Calculated properties

reaction Co(tmeda)Cl2* → Co(CH3N(CH2)CH2CH2N(CH3)CH3)Cl2* + H* on Si-terminated CoSi2(111) precovered with 5.4 CH3 per nm², 1.49 nm² cell, tmeda: tetramethylethylenediamine | harmonic transition-state theory on r²SCAN+rVV10//rev-vdW-DF2 (remark: the same calculation in rev-vdW-DF2 missed its lab check on clean surfaces' barriers; the surface itself rearranges; any barrier to entering the layer is left out; may be too fast, as any rise to the separated fragments isn't counted) | decadic logarithm of the reactive sticking coefficient at 300 °C in the absence of blocking by the layer -1.2
perovskite KTaO3 with 4 Na for K in 8 formula units, one quasi-random cell, stress-free, space group Pmmm, pseudocubic axes a ≤ b ≤ c | DFT-LDA (remark: not checked against measurements; functionals give different space groups) | unit cell parameter a 3.918 angstrom | cell length b 3.921 angstrom | length of lattice vector c 3.926 angstrom | V_cell/Z 60.31 Å^3 | average M–X–M angle between connected octahedra 167.5 deg
c-BN, Cu incorporated on the B sublattice, charge 0, spin 1, about C2v symmetry, nucleus: N with 4 B at 1.55 to 1.57 Å, 4.02 Å from the atom with the most spin, mean of 4 alike | r²SCAN on HSE06 geometries | ¹⁴N quadrupole coupling constant e²qQ/h -0.15 MHz | spin density integrated over the atom's Voronoi cell 0.026 electrons
thermal Cu ALD on Cu(111) using Cu(P(CH3)3)Cp followed by N2H4, doses: 10 Pa for 2 s then 100 Pa for 10 s, with 5 s purges | a mean-field microkinetic model on rev-vdW-DF2 (worse than guessing on published processes) (remark: this model missed its lab check; the precursor already loosens a ligand as it lands; the model has no sink for the precursor's carbon, so any that stays limits growth; no growth of Cu; that may be false, as this functional puts deposition too far uphill) | net per-cycle Cu growth at 100 °C 0.00 atoms/nm²
amorphous Si40C44H60 (SiC:H, [H] = 42 at.%), reaction Si-C + CH3OH → Si-OCH3 + H-C of one molecule with one Si-C bond, at one 1.88 Å bond picked as typical, with the attacked Si bonded to 3 C and 1 Si, and the leaving C to 2 H and 2 Si at angles of 101°, 113° and 116° to the bond | PBE0-D3(BJ) on r²SCAN+rVV10 geometries (remark: barely checked against measurements; the glass is a bond-switching model; probably about 0.2 eV too low, to judge by coupled cluster on molecules) | reaction barrier measured from the free molecule and the empty glass 2.90 eV | ΔE‡ relative to the molecule's lowest minimum beside the bond 2.96 eV
H adsorbed on clean Ir(100), coverage 6.8 nm⁻², 1.18 nm² supercell | r²SCAN+rVV10 (remark: this method missed its lab check on level shifts) | work function change relative to the unmodified surface 0.01 eV
cassiterite (SnO2), Y incorporated on the Sn sublattice, net magnetization 2 μB (q = +1), 1 μB (q = 0) | HSE (remark: such energies were too low in their lab check) | vertical emission energy for radiative electron capture at charge state +1 1.27 eV | vertical absorption energy for exciting a valence band electron to the defect at charge +1 1.59 eV
diamond(100)-(2×1), with one H on each dimer atom, etch step H2O2(g) → H2O (near the surface, with no covalent bond to it) + O (on a further C and a further H), with the surface's C-H parted (the first reaction of H2O2 near the C-C dimer bond of (*C)2(*CH)CH), 1.01 nm² cell | ωB97M-V//r²SCAN+rVV10 (remark: r2SCAN+rVV10 missed its lab check on barriers; another bond may react more easily) | energy barrier from the adsorbed state 2.01 eV | transition-state energy relative to the separated reactants 1.82 eV | reverse activation energy 5.02 eV | overall activation barrier (maximum energy increase from any state to a subsequent one) 2.01 eV
antipolar orthorhombic (Pbca) HfO2 doped with 6.25 cat.% Sc, charge-compensated by oxygen vacancies on 1.56% of the O sites, Hf30Sc2O63 SQS supercell, one configuration, matched to the polar phase's (001) plane at -1% biaxial strain, own lowest-energy orientation | GGA-PBEsol (remark: not checked against measurements) | total energy difference with respect to the Pca2_1 ferroelectric film -18.0 meV per formula unit
amorphous oxide of Ga and Zn in the atomic ratio 2:1, O vacancy holding one H (charge 0; as H on metal; the missing O was bonded to 2 Ga and 1 Zn; nearest metals Ga at 1.6 Å, Zn at 1.8 Å, Ga at 3.0 Å, Zn at 3.3 Å and Ga at 3.4 Å) | HSE (remark: not checked against measurements; a learned potential made the glass) | energy above the average of the two neighbouring charge states (positive values indicate a form that is never stable) 1.62 eV
SiH3SiH2 adsorbed on Si-terminated tetragonal MoSi2(112) precovered with 1.8 C6H6 per nm², 1.65 nm² cell | rev-vdW-DF2 (remark: this method missed its lab check on clean surfaces; the clean surface's cell may differ in width) | shift in adsorption energy vs. the clean surface (positive if weaker) 0.15 eV
an O vacancy near the interface of Al2O3 on In-terminated InP(001), 0.1 Å into the amorphous Al2O3 from interface 1, the upper cation-terminated (001) face of InP against Al2O3, at a site bonded to 1 Al + 2 In | HSE (remark: one site in one model) | integrated spin density in charge state 0 0.00 μ_B | shortest distance between neighbouring atoms across the vacancy, Al-In, charge state 0 2.78 angstrom
gaseous SiHI2, name: diiodosilyl radical | binary-encounter-Bethe (BEB) theory on G0W0 levels//ωB97X-D3(BJ) (remark: not checked against measurements) | position of the maximum in the electron ionisation cross-section 52 eV
3C-GaP, Ti incorporated on the Ga sublattice, charge 0, spin 1/2, about D2 symmetry, nucleus: Ti with 4 P at 2.42 to 2.43 Å, part of the defect and with the most spin | HSE (remark: transition-metal guests' couplings missed their lab check; much of the isotropic part may be the PAW potential's error; the orbital term is left out, and may be large) | A_iso(⁴⁷Ti) 25.2 MHz
corundum (Al2O3), C-Hf pair (C_Al–Hf_Al), charge +1, spin 1/2, about C3 symmetry, nucleus: Al with 6 O at 1.84 to 1.96 Å, 2.95 Å from the atom with the most spin, mean of 3 alike | HSE (remark: this charge is never the stable one; the isotropic part lacks core polarization) | ²⁷Al isotropic hyperfine coupling constant 5.55 MHz | axial part b of the aluminum-27 hyperfine interaction (A∥ = A_iso + 2b) 0.94 MHz
amorphous In-Zn oxide (In:Zn = 1:5), O atom (bonded to 4 Zn; 3.04 Å from the defect) at an O vacancy (charge +2; the missing O was bonded to 1 In and 3 Zn; nearest metals Zn at 2.2 Å, In at 2.3 Å, Zn at 2.3 Å, Zn at 2.5 Å and Zn at 3.3 Å) | LAK on r²SCAN geometries (remark: such values missed their lab check; a learned potential made the glass) | ¹⁷O NMR quadrupolar coupling parameter C_Q 2.15 MHz